Formula; Case; Functional; Remark; Result
amorphous In-Zn-O with In:Zn = 1:3; "Zn atom (with a share of the trapped electrons; neighbours O at 1.95, 2.04 and 2.11 Å; nearest metal Zn at 2.48 Å; 1.89 Å from the defect) at an O vacancy holding one H (charge -1; as H on metal; the missing O was bonded to 1 In and 3 Zn; nearest metals Zn at 1.9 Å, Zn at 2.0 Å, Zn at 2.1 Å, In at 2.1 Å and Zn at 3.0 Å)"; HSE06 on r2SCAN geometries; "such values missed their lab check; a learned potential made the glass; it may ionize in a larger cell; metals trap two of the electrons, and in HSE06 such forms are almost never as stable as charge +1"; "electric quadrupole interaction constant C_Q(⁶⁷Zn) 15.5 MHz; asymmetry parameter η of the electric field gradient tensor 0.74"
a-InGaZnO₄ (cooling rate 3 K/ps); "Zn atom (bonded to 4 O; 3.87 Å from the defect) at an O vacancy (charge 0; the missing O was bonded to 1 Ga and 3 Zn; nearest metals Ga at 1.6 Å, Zn at 1.8 Å, Zn at 1.8 Å, Zn at 3.1 Å and Ga at 3.4 Å)"; r2SCAN meta-GGA; "such values missed their lab check; a learned potential made the glass"; "electric quadrupole interaction constant C_Q(⁶⁷Zn) 10.6 MHz; asymmetry parameter η of the electric field gradient tensor 0.71"
amorphous multicomponent oxide with In, Ga and Zn cations in a mole ratio of 2:1:1; Zn atom (bonded to 4 O at 1.89 to 2.13 Å), melt-quench model no. 5, without defects; LAK on r2SCAN geometries; "such values missed their lab check; a learned potential made the glass"; electric quadrupole interaction constant C_Q(⁶⁷Zn) -26.0 MHz
amorphous multicomponent oxide with In, Ga and Zn cations in a mole ratio of 2:1:2; Zn atom (bonded to 4 O at 1.94 to 2.11 Å), melt-quench model no. 3, without defects; HSE06 on r2SCAN geometries; "such values missed their lab check; a learned potential made the glass"; electric quadrupole interaction constant C_Q(⁶⁷Zn) -23.8 MHz
amorphous multicomponent oxide with In, Ga and Zn cations in a mole ratio of 1:3:6; "Zn atom (bonded to 5 O; 2.84 Å from the defect) at interstitial H (charge +1; as a hydroxyl; nearest metals Zn at 2.2 Å, Zn at 2.4 Å, Zn at 2.4 Å, Ga at 2.6 Å and Zn at 2.8 Å)"; r2SCAN meta-GGA; "such values missed their lab check; a learned potential made the glass; includes a lasting rearrangement of the glass"; "electric quadrupole interaction constant C_Q(⁶⁷Zn) -21.2 MHz; asymmetry parameter η of the electric field gradient tensor 0.23"
amorphous multicomponent oxide with In, Ga and Zn cations in a mole ratio of 1:3:2; Zn atom (bonded to 6 O at 2.02 to 2.33 Å), melt-quench model no. 2, without defects; LAK on r2SCAN geometries; "such values missed their lab check; a learned potential made the glass"; electric quadrupole interaction constant C_Q(⁶⁷Zn) 11.4 MHz
amorphous In-Zn-O with In:Zn = 1:5; "Zn atom (bonded to 4 O; 3.89 Å from the defect) at an O vacancy (charge +2; the missing O was bonded to 4 Zn; nearest metals Zn at 1.9 Å, Zn at 2.0 Å, Zn at 2.1 Å, Zn at 2.5 Å and Zn at 2.9 Å)"; r2SCAN meta-GGA; "such values missed their lab check; a learned potential made the glass"; "electric quadrupole interaction constant C_Q(⁶⁷Zn) 22.4 MHz; asymmetry parameter η of the electric field gradient tensor 0.59"
amorphous Ga-Zn-O with Ga:Zn = 1:2; "Zn atom (bonded to 4 O; 2.86 Å from the defect) at interstitial H (charge -1; as H on metal; nearest metals Zn at 1.6 Å, Zn at 1.7 Å, Zn at 2.9 Å, Ga at 3.0 Å and Zn at 3.2 Å)"; r2SCAN meta-GGA; "such values missed their lab check; a learned potential made the glass; usually not the lowest form at this charge"; "electric quadrupole interaction constant C_Q(⁶⁷Zn) 32.3 MHz; asymmetry parameter η of the electric field gradient tensor 0.49"